orthorhombic GeSiW2 [Pmm2] was studied in DFT (PBE), where its DOS within ~0.4 eV of E_F equals 0.362 states/eV per atom.

Within DFT (PBE), monoclinic GePd2Si [P21/c] (2 + 2 superlattice) is found to have a DOS within ~0.4 eV of E_F of 0.275 states/eV per atom.